Computed values

## WAl [Cmmm, no. 65]
r²SCAN results
remark: doubtful
mean Fermi velocity: 7.365 10⁵ m/s

## MnTe (manganese(II) telluride) [P63/mmc, no. 194]
WC results
mean Fermi velocity: 3.309 10⁵ m/s
largest spin moment on one atom: 3.789 μB
expt.: ordered moment = 5 μB (NiAs type, for Mn)

## CeSb [Fm-3m], +2% biaxial strain in the (001) plane, other dimensions held
PBEsol results
mean Fermi velocity: 0.635 10⁵ m/s
largest spin moment on one atom: 0.747 μB
energy relative to the unstrained cell: 11.76 meV/atom
mean in-plane stress, positive in tension: 2.966 GPa
expt.: unstrained CeSb (NaCl structure, Fm-3m): ordered moment = 2.06 μB (for Ce)

## CoAgAl [I4mm, no. 107], -1.6% uniaxial strain parallel to [001]
RPBE results
mean Fermi velocity: 4.327 10⁵ m/s

## Ca2LiGe [F-43m, no. 216]
r²SCAN results
remark: doubtful
mean Fermi velocity: 4.610 10⁵ m/s

## Sn3Al [P4/mmm, no. 123]
PBEsol results
remark: doubtful
mean Fermi velocity: 11.23 10⁵ m/s

## δ′-NbN [P63/mmc]
r²SCAN results
remark: doubtful
mean Fermi velocity: 4.595 10⁵ m/s

## Cu3Au-type PdAu3
LDA results
mean Fermi velocity: 8.497 10⁵ m/s